Crystal; System; Method; Remark; Minimum segregation energy over all sites, relative to a substitutional site in bulk RuAl (negative if bound) [eV]
Ag_Ru at the Σ5 (310)[001] STGB of CsCl-type RuAl; one solute atom per 0.84 nm²; PBEsol; not checked against measurements; -0.02